Calculated properties

orthorhombic Sn2Na2CsCl7 [Fmm2, orthorhombic] was studied in r2SCAN, where its V/N equals 30.4 A^3/atom.
CaMg2AsP [P3m1] was studied in r2SCAN, where its formation energy per atom equals -1.14 eV per atom.
Within r2SCAN+rVV10, rhombohedral Ga2MgSe2Br2 [R-3m, rhombohedral] is found to have a calculated bandgap of 2.02 eV.
The (1 1 0) surface plane of chalcopyrite InCuS2 [I-42d, tetragonal] was studied in r2SCAN, where its IP equals 5.19 eV. As measured, InCuS2 (I-42d) has an ionisation energy of 5.05 eV.
tetragonal Ni2K5O4F [P4/nmm, tetragonal] was studied in r2SCAN+U, where its B_0 equals 34 GPa.
La3ZnTiS7 [P63] was studied in r2SCAN, where its B_0 equals 53 GPa.
orthorhombic SnGaDy [Cmcm, orthorhombic] was studied in r2SCAN, where its crystallographic density D_x equals 8.12 g cm⁻³, its formation energy with respect to competing phases equals 158 meV/atom and its total density of states (TDOS) at E_F equals 0.51 per eV per atom.
monoclinic AlLiSiTe4 [Pm, monoclinic] was studied in HSE06, where its calculated E_g (direct) equals 0.75 eV.
Within r2SCAN, orthorhombic V4C2P [Cmcm, orthorhombic] is found to have a modulus of rigidity (G) of 119 GPa and a Young's modulus E of 308 GPa.
InGeSiP [Pmn21] was studied in r2SCAN+rVV10, where its calculated bandgap equals 0.98 eV.
Within r2SCAN+U, rhombohedral Sr6YFeB6O18 [R-3, rhombohedral] is found to have a B_0 of 88 GPa.
InSiPS [P63mc] was studied in r2SCAN+rVV10, where its modulus of rigidity (G) equals 22 GPa and its Young's modulus E equals 55 GPa.
rhombohedral ThNd3 [R-3m, rhombohedral] was studied in r2SCAN+rVV10 (remark: 4f levels left out), where its calculated bandgap equals 0.00 eV.
triclinic Se16S2 [P-1, triclinic] was studied in AMSET without the carriers' screening of phonons (r2SCAN's bands fitted to HSE06's, with spin-orbit coupling), where its S (AMSET, p = 10¹⁹ cm⁻³, T = 600 K) equals 583 uV/K and its hole POP scattering rate at 600 K (undoped crystal) equals 108.3 per ps.
cubic CuNi6Co [Fm-3m, cubic] was studied in phonons alone in PBEsol, with the spins held in order, at 300 K, where its phonon contribution to the electrical resistivity at 300 K equals 2.18 μΩ cm and its phonon-limited electron mean free path at 300 K equals 62.6 nm.
The (10-14) surface of calcite CaCO3 [R-3c] was studied in r2SCAN, where its IP equals 6.19 eV.
Within r2SCAN+rVV10, tetragonal MgCuAgGeTe4 [I-4, tetragonal] (temperature: 300) is found to have a lattice thermal conductivity along the most conductive direction at 300 K (BTE, r2SCAN) of 2.33 W/m-K, an isotopically pure average lattice thermal conductivity at 300 K (r2SCAN, BTE) of 2.34 W/m-K, a Γ_4ph/Γ_total of heat-carrying phonons at 300 K (r2SCAN, BTE) of 22.0 %, a r2SCAN BTE mean free path Λ_50 at 50% thermal conductivity accumulation at 300 K of 73.2 nm, an aa component of the lattice thermal conductivity tensor at 300 K (BTE with r2SCAN force constants) of 2.33 W/m-K and a r2SCAN lattice thermal conductivity κ_L in the b direction at 300 K from the phonon Boltzmann equation of 2.33 W/m-K.
Within r2SCAN+U, LiCuO2 [P21/c] is found to have a crystallographic density D_x of 4.76 g cm⁻³ and a formation energy with respect to competing phases of -33 meV/atom.
Within r2SCAN, triclinic Al4Ga3AgTl2S12 [P1, triclinic] is found to have a modulus of rigidity (G) of 16 GPa and a Young's modulus E of 39 GPa.
cubic IrB [F-43m, cubic] was studied in HSE06, where its total magnetic moment per atom equals 0.00 μB/atom.
Within r2SCAN+rVV10, the (101) surface of KLiZnSbP [P4/nmm] is found to have a surface energy of 0.48 J/m².
rhombohedral TiHf2B4N [R-3m, rhombohedral] was studied in r2SCAN, where its B_0 equals 262 GPa.
trigonal Ca2InO4H3 [P3m1, trigonal] was studied in r2SCAN, where its formation energy per atom equals -1.91 eV per atom.
Within r2SCAN+rVV10, rhombohedral LiRb3F4 [R-3c, rhombohedral] is found to have a crystallographic density D_x of 3.73 g cm⁻³, a formation energy with respect to competing phases of 33 meV/atom and an atomization energy per atom of 3.91 eV per atom.
full-Heusler TiFe2Ge (temperature: 300) was studied in Boltzmann equation in r2SCAN+rVV10, where its direction-averaged lattice thermal conductivity κ_L at 300 K from dispersion-corrected r2SCAN equals 46.4 W/m-K, its lattice contribution to the thermal conductivity along the least conducting axis at 300 K, calculated by solving the BTE with the r²SCAN functional equals 46.36 W/m-K, its lattice thermal conductivity anisotropy ratio κ_max/κ_min at 300 K (BTE, r2SCAN) equals 1.00, its average relative linewidth ⟨Γ/ω⟩ at 300 K from the r2SCAN phonon Boltzmann equation equals 0.17 % and its proportion of κ_L due to wave-like phonon tunnelling at 300 K (Boltzmann equation, r2SCAN) equals 0.44 %.
The (10-1) surface of Ni5PdS4 [C2] (no spin) was studied in r2SCAN, where its surface energy equals 0.91 J/m².
orthorhombic Cd2SbAs [Pca2_1, orthorhombic] (temperature: 300) was studied in derived from AMSET without the carriers' screening of phonons (r2SCAN's bands fitted to HSE06's, with spin-orbit coupling), and from the phonons' Boltzmann equation (r2SCAN+rVV10), where its peak p-type ZT at 600 K with the lattice thermal conductivity scaled from 300 K equals 1.19.
Within HSE06, monoclinic Te8S [C2, monoclinic] is found to have a calculated bandgap of 0.81 eV.
Within LDA against the same mixture relaxed again, Cu2Ta4O11 [C2/c] (compare: mixture) is found to have a formation energy with respect to competing phases (LDA) of 22 meV/atom.
The (111) surface of MgAl3GeN5 [C2221] was studied in r2SCAN (remark: may be polar), where its surface energy equals 2.55 J/m².
The (2 1 0) surface plane of orthorhombic SnPdTm [Pnma, orthorhombic] was studied in r2SCAN, where its surface energy equals 1.20 J/m².
The (21-30) surface of LaMg3Pd2 [P6/mmm] was studied in r2SCAN, where its surface energy equals 0.96 J/m².